According to r2SCAN + spin-orbit coupling, Sn2SiSe4 (space group P21/m, #11) has a r2SCAN+SOC band gap of 1.05 eV.

According to r2SCAN, Zn2Ag3Mg4 (space group C2/m, #12) has a reflectance at a wavelength of 450 nm of 79 %, a reflectance at a wavelength of 550 nm of 79 %, a reflectance at a wavelength of 633 nm of 77 % and a reflectance at a wavelength of 650 nm of 77 %.